DFT results

| formula | space group | case | method | remark | result |
|---|---|---|---|---|---|
| GaCoMn (110) surface | I4mm, No. 107 | 8.3 Å film | r2SCAN | - | specific surface energy 1.6 J m⁻² |
| HgTl2Br4 (110) surface | C2/m, No. 12 | 8.4 Å film | PBEsol | - | specific surface energy 0.1 J m⁻² |
| HgSr2AsSb (100) surface | Cmc2_1, No. 36 | 9.2 Å film | r²SCAN+D3(BJ) | - | EA 2.8 eV |
| Ni7Zr4Ge6 | Im-3m, No. 229 | Ge-site Sb, 1 in 12 | LDA | doubtful: it includes the strain energy of another functional's geometry | substitution energy E_sub 0.6 eV |
| MoN | P31c, No. 159 | Mo-site Cu (site 1 of 2), 1 in 16 | r2SCAN | - | substitution energy E_sub 2.3 eV |
| Al3CuMg3Ge2 (10-10) surface | P-62m, No. 189 | 17.4 Å film | PBEsol | - | WF 3.9 eV |
| VTi2C3 (100) surface | I4/mmm, No. 139 | 7.5 Å film | PBEsol | - | near-Fermi-level density of states (DOS, window half-width ≈ 0.2 eV) 0.370 states/eV per atom |
| HoPO4 (110) surface | I4_1/amd, No. 141 | 9.8 Å film | r2SCAN | - | net spin moment 0.7 μB/atom |